Formula & Symmetry & Theory & Remark & Result \\
\hline
cubic YB$_{12}$(111) on a C15 YRh$_2$(111) substrate & - & r2SCAN+rVV10 & - & work of separation 5.68 J/m^2; shortest film–substrate distance 2.34 Å; ΔΦ (YB$_{12}$ relative to YRh$_2$) 2.26 eV \\
tetragonal Pd$_4$Se(001) on a cubic NaCl(100) substrate & - & r2SCAN+rVV10 & this method failed a lab check: work of separation & work of separation 0.648 J/m^2 \\
R-3m NaInSe2(10-14) on I4/mmm Cs2HgO2(110) & - & r2SCAN+rVV10 with HSE06 band edges & - & barrier height for holes going from NaInSe$_2$ to Cs$_2$HgO$_2$ 0.726 eV; barrier height for electrons going from Cs$_2$HgO$_2$ to NaInSe$_2$ -0.900 eV \\
P-3m1 MgCl2(0001) on I4/mmm La2O2Te(101) & - & r2SCAN+rVV10 & - & work of separation 0.257 J/m^2; shortest film–substrate distance 3.27 Å; interface dipole -0.0212 eV \\
antifluorite-type Li$_2$O(111)/Sn(100) interface & - & r2SCAN+rVV10 with HSE06 band edges & - & Φ$_{Bn}$ 5.09 eV \\
P63/mmc Mg(0001) on P63/mmc CuScO2(10-10) & - & r2SCAN+rVV10 & this method failed a lab check: work of separation & work of separation 0.858 J/m^2 \\
Ag$_4$CaLa & Imm2 & DFT (r2SCAN) & - & volume per atom 23.8 Å³/atom \\
hexagonal HfB$_2$(10$\bar{1}$1) on a cubic SrTiO$_3$(110) substrate & - & r2SCAN+rVV10 & - & shortest film–substrate distance 1.45 Å; interface dipole 0.466 eV \\
Cu(110)/1L PdSe$_2$ & - & r2SCAN+rVV10 & the sheet didn't stay whole & unrelaxed W$_{sep}$ 1.58 J/m^2; interlayer distance 1.94 Å; contact work function 4.50 eV; VL shift on addition of the two-dimensional layer 0.442 eV \\
tetragonal WO$_3$(001)/cubic K$_2$O(111) & - & r2SCAN+rVV10 with HSE06 band edges & - & barrier height for holes going from WO$_3$ to K$_2$O -1.97 eV; barrier height for electrons going from K$_2$O to WO$_3$ -3.52 eV \\
Pm-3m LuMg(111) on P-3m1 TiTe2(0001) & - & r2SCAN+rVV10 & - & work of separation 1.59 J/m^2; shortest film–substrate distance 2.82 Å; ΔΦ (LuMg relative to TiTe$_2$) -2.12 eV \\
CuPd(110) on Al2O3(11−20) (corundum structure) & - & r2SCAN+rVV10 & this method failed a lab check: a work of adhesion's change between two substrates & work of separation 1.23 J/m^2; work of adhesion (capped at twice the metal surface energy) 1.23 J/m^2; equilibrium contact angle 112 degrees \\
P2/c InTaO4(010) on P42/nmc HfO2(001) & - & r2SCAN+rVV10 with HSE06 band edges & - & barrier height for holes going from InTaO$_4$ to HfO$_2$ -0.0978 eV; barrier height for electrons going from HfO$_2$ to InTaO$_4$ -1.04 eV \\
cubic LuPd(110) on an orthorhombic SrCaSn(100) substrate & - & r2SCAN+rVV10 & - & shortest film–substrate distance 2.83 Å; interface dipole 1.56 eV \\
La/GaAs(001) Schottky junction & - & DFT (r2SCAN) & - & γ$_{int}$ -4.19 J/m^2 \\
cubic LaAlO$_3$(100) on an orthorhombic AlGaN$_2$(100) [wurtzite (11-20)] substrate & - & r2SCAN+rVV10 & - & work of separation 3.03 J/m^2; shortest film–substrate distance 1.84 Å; interface dipole -1.50 eV \\